First-principles data

monoclinic gallium oxide, oxygen self-interstitial complexed with germanium incorporated on the gallium sublattice (O$_{i}$–Ge$_{Ga}$), charge 0, spin 1/2, on the Ga site with 4 O at a mean 1.84 Å, about C1 symmetry, nucleus: O with 3 Ga at 1.86 to 1.95 Å and 1 O at 2.00 Å, 2.0 Å from the atom with the most spin
functional: HSE
remark: this charge is never the stable one
isotropic ¹⁷O hyperfine coupling a: -84.5 MHz
axial ¹⁷O hyperfine coupling b (A∥ = a + 2b): -56.1 MHz
quadrupole coupling eQVzz/h of ¹⁷O: -1.15 MHz
field-gradient asymmetry η: 0.43
net spin on the atom (in its Voronoi cell): 0.326 electrons
net s spin on the atom (in its PAW sphere): 0.012 electrons

bixbyite In2O3 (Ia-3), Rh on In's site, charge +2, spin 1, on the In site with 6 O at a mean 2.18 Å, about Ci symmetry, nucleus: O with 1 Rh at 2.02 Å and 3 In at 2.22 to 2.28 Å, 2.02 Å from the atom with the most spin, mean of 2 alike
functional: PBEsol on HSE06 geometries
isotropic ¹⁷O hyperfine coupling a: -0.49 MHz
axial ¹⁷O hyperfine coupling b (A∥ = a + 2b): -2.38 MHz
quadrupole coupling eQVzz/h of ¹⁷O: -4.68 MHz
net spin on the atom (in its Voronoi cell): 0.021 electrons

monoclinic HfO2 (P21/c), La on Hf's site next to Sn on Hf's site, charge 0, spin 1/2, about C1 symmetry, nucleus: O with 1 Sn at 2.00 Å, 1 Hf at 2.09 Å, 1 O at 2.14 Å and 1 La at 2.41 Å, 2.14 Å from the atom with the most spin
functional: r²SCAN on HSE06 geometries
remark: in a test radical the isotropic part was over 25% off the all-electron value
isotropic ¹⁷O hyperfine coupling a: -68.5 MHz
axial ¹⁷O hyperfine coupling b (A∥ = a + 2b): -60.8 MHz

hafnon (hafnium silicate), oxygen vacancy defect complexed with titanium incorporated on the hafnium sublattice (VO–TiHf), charge +1, spin 1/2, about Cs symmetry, nucleus: O with 1 Si at 1.65 Å, 1 Hf at 2.19 Å and 1 Ti at 2.19 Å, 2.19 Å from the atom with the most spin
functional: DD-PBE0 on HSE06 geometries
isotropic ¹⁷O hyperfine coupling a: 5.34 MHz
axial ¹⁷O hyperfine coupling b (A∥ = a + 2b): -1.32 MHz
net spin on the atom (in its Voronoi cell): 0.018 electrons